Computed values

[r2SCAN+rVV10] Co (0001), bare, reaction H2 → H* + H*, 0.84 nm² supercell: QTAIM charge of the reacting Co atom at the transition state = -0.07 e